First-principles data

SnGeS2, sheet
functional: r2SCAN+rVV10
ionization energy: 4.96 eV

In2SbI (P63mc, hexagonal), 2D sheet, 1 layer
functional: r2SCAN+D3(BJ)
remark: doubtful
ionization energy: 4.69 eV

wurtzite aluminum antimonide (11-20) surface, 13.1 Å film
functional: WC
ionization energy: 4.80 eV
experimental value: AlSb (F-43m): ionisation energy 5.2 eV

Mg2SnS3 (010) surface (Immm, orthorhombic), 11.0 Å film
functional: optB86b-vdW
ionization energy: 4.60 eV

Zn3SO2 (Cmc21), (110) surface, 5.1 Å film
functional: AM05
ionization energy: 6.17 eV

GeSb2SeTe3, 2D sheet
functional: DFT-PBEsol
remark: doubtful
ionization energy: 4.96 eV

Sc2Sb2Se3STe2, 2D sheet
functional: DFT (LDA)
remark: doubtful
ionization energy: 6.35 eV

Mg2SnO4 (Pbam), (100) surface, 7.8 Å film
functional: hybrid DFT (HSE06)
ionization energy: 7.66 eV

Sn2SeTe (R-3m), (11-20) surface, 4.3 Å film
functional: DFT-PBEsol
ionization energy: 4.77 eV

InGaAl2N4 (Cm), (010) surface, 8.1 Å film
functional: r2SCAN+D4
ionization energy: 5.66 eV

ordered Ge0.5Si0.5O2 (100) surface (Pmn21, orthorhombic), 7.0 Å film
functional: revPBE+D3(BJ)
ionization energy: 6.83 eV

LiAgTe (110) surface (F-43m, cubic), 6.9 Å film
functional: HSE06@PBE
ionization energy: 4.83 eV

ordered Mg0.5Cd0.5Te (11-20) surface (P3m1, trigonal), 4.6 Å film
functional: DFT (LDA)
ionization energy: 5.99 eV

wurtzite cadmium telluride (11-20) surface (P63mc, hexagonal), 4.7 Å film
functional: PBEsol+D3(BJ)
ionization energy: 5.60 eV
experimental value: CdTe (F-43m): ionisation energy 5.78 eV

BN (F-43m), (110) surface, 19.1 Å film
functional: DFT (LDA)
ionization energy: 7.01 eV

Ga3PAsSb (11-20) surface (P3m1, trigonal), 4.1 Å film
functional: DFT-PBE
ionization energy: 5.19 eV